First-principles data

Formula, System, Theory, Bond order between aluminum and chlorine from Wiberg analysis, WBI_min(Al–OH2), max Wiberg BO for Al–aqua bonds
aqueous [AlCl(H2O)5]²⁺, "octahedral, singlet", ωB97M-V/SMD//B3LYP-D4 with no outer waters, 0.71, 0.35, 0.37